First-principles data

At the r2SCAN level, a (110)-oriented Li2MgBr4 surface [Cmmm] (terminated by half a plane of Li, with 2 Br beneath, from the bulk band edges) shows an ionisation energy of 6.43 eV.
At the r²SCAN+U level, a (10-10)-oriented Na2UF6 surface [P-3] (terminated by half a plane of Na, with 2 F beneath, from the bulk band edges) shows an ionisation energy of 5.20 eV.
According to r2SCAN, a (110)-oriented ordered Mg0.5Zn0.5O surface [I-42d] (MgZnO2-terminated, with MgZnO2 beneath, from the bulk band edges) has an ionisation energy of 5.99 eV.
According to HSE06, a (001)-oriented Pb3SnTe4 surface [P4/mmm] (PbTe-terminated, with PbTe and SnTe beneath, from the bulk band edges) has an ionisation energy of 4.32 eV.